Calculated properties

According to vdW-DF2, tetragonal PbO (plumbous oxide) (space group P4/nmm, No. 129) (lattice fixed to that of SnO) (remark: doubtful: it relaxed to a cell whose proportions differ from the given one's by over 8%) has a maximum zone-centre phonon frequency ω_max of the modelled cell of 425.9 cm^-1.

According to MACE-MPA-0 (machine-learned potential), rock-salt scandium(III) nitride (space group Fm-3m, No. 225) has a maximum zone-centre phonon frequency ω_max of the modelled cell of 531.0 cm^-1.

According to rigid-ion Morse (force field), LiFeSnO4 (space group I-4m2) has a maximum zone-centre phonon frequency ω_max of the modelled cell of 875.3 cm^-1.

At the PET-OMat-S (machine-learned potential) level, SrCoSeO2 (space group P4/mmm) shows a maximum zone-centre phonon frequency ω_max of the modelled cell of 285.6 cm^-1.

According to SevenNet-0 (machine-learned potential), a nanosheet of CdO (cadmium monoxide) has a maximum zone-centre phonon frequency ω_max of the modelled cell of 427.7 cm^-1.

According to PBEsol, rhombohedral ZnO (zinc monoxide) (space group R-3m, No. 166) (lattice fixed to that of NiO) has a maximum zone-centre phonon frequency ω_max of the modelled cell of 583.8 cm^-1.

At the PET-OMat-S (machine-learned potential) level, CuAu-I-type platinum manganese (+3% biaxial strain in (001), no Poisson relaxation) (remark: doubtful: it relaxed to a cell whose proportions differ from the given one's by over 8%) shows a maximum zone-centre phonon frequency ω_max of the modelled cell of 205.9 cm^-1, a strain energy of 21.78 meV per atom and an average in-plane stress (tensile positive) of 7.226 GPa.

At the LDA level, tetragonal Ca1 Cd1 O2 (space group P4/mmm, No. 123) shows a maximum zone-centre phonon frequency ω_max of the modelled cell of 422.7 cm^-1.